Within PBEsol, Cd<sub>3</sub>HgTe<sub>4</sub> [Cm] ((010) in-plane biaxial strain of -1%) is found to have a maximum first-shell bond length around tellurium of 2.814 Å and a relative change in the (010) interplanar spacing of 1.060 %.
Within PW91, Ca<sub>2</sub>HfO<sub>6</sub>Zr [P4/mmm] (remark: doubtful) is found to have a harmonic mean of the directional hole effective masses of 1.290 m_e.
Within PBEsol+D3(BJ), As<sub>2</sub>BIn<sub>3</sub>P<sub>2</sub> [Pmm2] (remark: doubtful: it includes the strain energy of another functional's geometry) is found to have an enthalpy of formation of 0.04 eV/atom.
Within r2SCAN, platinum ditelluride [P-3m1] is found to have a DOS within ~0.2 eV of E<sub>F</sub> of 0.387 states/eV per atom.
Within PBEsol, GeHfO<sub>7</sub>Y<sub>2</sub> [Cm] is found to have a Debye temperature derived from elastic moduli of 363.6 K.
NaTl-type LiCd [Fd-3m] was studied in PBE, where its min. optical phonon freq. at Γ (imag. as negative) equals 114.9 1/cm.
CuGa<sub>2</sub>InO<sub>4</sub> [P-6m2] was studied in PET-OMAD-S (machine-learned potential) (remark: without LO-TO splitting), where its ω<sub>max</sub>(Γ) equals 713 1/cm.
Hg<sub>2</sub>SSe [Cm] was studied in Stillinger-Weber (force field), where its bulk modulus equals 59 GPa.
Within r2SCAN+rVV10, a nanosheet of Ge<sub>4</sub>S<sub>3</sub>Se (fixed Sn<sub>4</sub>S<sub>3</sub>Se cell) is found to have a conduction band minimum below the vacuum level of 3.97 eV.
Within PBEsol, a nanosheet of Bi<sub>2</sub>SeTe<sub>2</sub> (remark: without LO-TO splitting) is found to have an ω<sub>max</sub>(Γ) of 159 1/cm.
copper indium oxide [P4mm] was studied in PBE+D3(BJ), where its ρ equals 7.204 g cm⁻³, its nearest-neighbor distance averaged over all atoms equals 2.076 Å, its lattice parameter a equals 3.960 Å, its lattice constant c equals 3.092 Å and its ⟨d<sub>NN</sub>⟩ (In site, 4-fold coordination) equals 2.346 Å.
CuGaSTe [R3m] (-2% uniaxial strain along [0001]) was studied in PBEsol (remark: without LO-TO splitting), where its ω<sub>max</sub>(Γ) equals 390 1/cm.
Within r2SCAN, BaMnGe [P4/nmm] is found to have a theoretical bandgap of 0.00 eV.
Within MACE-MPA-0+D3(BJ) (machine-learned potential), BrCsI<sub>2</sub>Sn [P4/mmm] ((001) in-plane biaxial strain of +1.6%) (remark: without LO-TO splitting) is found to have an ω<sub>max</sub>(Γ) of 55 1/cm.
BiKO<sub>6</sub>Ti<sub>2</sub> [P4/mmm] was studied in PBEsol, where its ρ equals 6.208 g cm⁻³, its nearest-neighbor distance averaged over all atoms equals 2.091 Å, its lattice parameter a equals 3.895 Å, its lattice constant c equals 7.753 Å and its ⟨d<sub>NN</sub>⟩ (Ti site, 6-fold coordination) equals 1.951 Å. In the lab, K0.5Bi0.5TiO3 (alloy, tetragonal, P4mm) shows a density of 5.77 g/cm³ (ceramic, 298 K, X-ray density, powder XRD Rietveld).
Bi<sub>2</sub>ClITe<sub>2</sub> [P3m1] was studied in PET-OMAD-S+D3(BJ) (machine-learned potential), where its bulk modulus equals 29 GPa.
Within PBE, AlGaO<sub>6</sub>Sc<sub>2</sub> [R3] is found to have an effective mass of electrons of 2.76 m_e.
Within PBE+D3(BJ), CuSnO2 [P4mm] is found to have a V/N of 15.6 Å³/atom.
sinoite (disilicon dinitride oxide) ((010) in-plane biaxial strain of +3.6%) was studied in GW (G0W0@PBE), where its theoretical bandgap equals 6.39 eV.
Ga<sub>2</sub>In<sub>2</sub>Se<sub>3</sub>Te [Fmm2] (strained +1.8% in shear between [010] and [001]) was studied in optB86b-vdW, where its theoretical bandgap equals 0.00 eV.
Within r2SCAN, Al<sub>3</sub>As<sub>2</sub>In<sub>3</sub>N<sub>4</sub> [P3m1] is found to have a lattice parameter a of 3.622 Å, a lattice constant c of 17.73 Å, a ρ of 5.203 g cm⁻³ and a nearest-neighbor distance averaged over all atoms of 2.112 Å.
Within PBEsol, PbTe<sub>2</sub>Zn [R-3m] (fixed PbCdTe<sub>2</sub> cell) is found to have a mean carrier speed at the Fermi energy of 5.264 10⁵ m/s.
GaAlBi2 [P3m1] ((0001) in-plane biaxial strain of +1%) was studied in PBEsol, where its E(ε) − E(0) equals 1.746 meV/atom and its half-trace of the in-plane stress tensor (compression negative) equals 0.893 GPa.
BaLa<sub>3</sub>P<sub>3</sub>S [P-6m2] was studied in PBE, where its V/N equals 33.6 Å³/atom.
Within r2SCAN, MgO<sub>5</sub>Sn<sub>4</sub> [R3m] (fixed MgZn<sub>4</sub>O<sub>5</sub> cell) is found to have a theoretical bandgap of 0.00 eV.
NiZnSn4 [I4/mcm] was studied in PBE, where its largest atomic spin magnetic moment equals 0.000 μ_B.
2H-tungsten(IV) selenide ((0001) in-plane biaxial strain of +1.5%) was studied in rev-vdW-DF2, where its relative change in the (0001) interplanar spacing equals -0.668 %.
Within MACE-MPA-0 (machine-learned potential), O<sub>8</sub>SiSn<sub>3</sub> [R-3] is found to have a shear modulus (VRH average) of 113.6 GPa, a VRH Young's modulus of 293.1 GPa, a C<sub>11</sub> of 417.9 GPa, a C<sub>12</sub> of 174.2 GPa, a C<sub>13</sub> of 119.1 GPa and a C<sub>33</sub> of 440.3 GPa.
Within MACE-MPA-0 (machine-learned potential), RhIrO4 [Pmn21] (+2.25% uniaxial strain along [100], other dimensions held) is found to have an E(ε) − E(0) of 7.758 meV/atom and a uniaxial tensile stress (negative in compression) of 9.801 GPa.
Within B3LYP, Bi2AlGaO6 (bismuth aluminum gallium oxide) [R3, no. 146] is found to have a theoretical lowest direct band-gap energy E<sub>dir</sub> of 4.843 eV.
Within PET-MAD-S 1.6 (machine-learned potential), N<sub>4</sub>Si<sub>2</sub>Zr [Pm] is found to have a V/N of 12.2 Å³/atom.
Si<sub>4</sub>Ta<sub>3</sub>Zr [Pmm2] was studied in PET-OMAD-S (machine-learned potential), where its bulk modulus equals 164 GPa.